With PBE+SOC, we obtain for Ge substituting for Si (8-fold site) in BaIn4Si3 (P4/mmm) (16.7% Ge) a DOS near E<sub>F</sub> (about ±0.4 eV) of 0.486 states/eV per atom.